Simulation summary

rVV10 predicts that monoclinic SnPtS$_{2}$Te$_{2}$ (P2/m) (uniaxially strained by -2.4% along [100]) (remark: doubtful: it relaxed to a cell whose proportions differ from the given one's by over 8%) has a lowest zone-center optical phonon frequency (negative if imaginary) of 68.97 1/cm.